Simulation summary

a 4-layer stack of WS2 in AbA BaB AcA CaC stacking, sites lettered from the bottom, anions in capitals | rev-vdW-DF2 (remark: not checked against measurements) | valence band maximum relative to the vacuum above -5.414 eV | conduction band minimum relative to the vacuum above -4.309 eV
an α-In2Se3-type monolayer of In2Se3, at -4% biaxial strain, relaxed from a polar start, fourfold metal below and sixfold above | DFT (r2SCAN) (remark: not checked against measurements; another form is lower than the polar one) | valence band maximum relative to the vacuum above -6.418 eV | conduction band minimum relative to the vacuum above -5.179 eV
an antiparallel bilayer of PtSe2 on GaSe in AbbA CbA stacking, sites lettered from the bottom, anions in capitals, strained to a common lattice | optB86b-vdW (remark: not checked against measurements) | valence band maximum relative to the vacuum above -5.571 eV | conduction band minimum relative to the vacuum above -4.491 eV
5-layer stack of MoS2 in AbA BcB AbA BaB CbC stacking, registry given bottom first, anions in caps | optB86b-vdW (remark: not checked against measurements) | valence band maximum relative to the vacuum above -5.428 eV | conduction band minimum relative to the vacuum above -4.462 eV
R-type WSe2 homobilayer with AbA BcB stacking, vertical pressure Pz = 0.5 GPa, site labels in bottom-up order, uppercase anions | rev-vdW-DF2 (remark: not checked against measurements) | valence band maximum relative to the vacuum above -5.221 eV | conduction band minimum relative to the vacuum above -3.914 eV
5-layer stack of BN in Ab Bc Ca Bc Ab stacking, registry given bottom first, anions in caps | DFT-LDA (remark: not checked against measurements) | valence band maximum relative to the vacuum above -6.137 eV | conduction band minimum relative to the vacuum above -2.151 eV
an SnS-type monolayer of SnSe, at +2% biaxial strain, relaxed from a polar start | DFT (r2SCAN) (remark: not checked against measurements) | valence band maximum relative to the vacuum above -4.947 eV | conduction band minimum relative to the vacuum above -3.228 eV
stack of MoSe2, WSe2 and WSe2 (bottom to top) in AbA BaB CbC stacking, stacking written from the bottom layer up, anion sites capitalized, lattice mismatch fully accommodated by strain | DFT-LDA (remark: not checked against measurements) | valence band maximum relative to the vacuum above -5.074 eV | conduction band minimum relative to the vacuum above -4.068 eV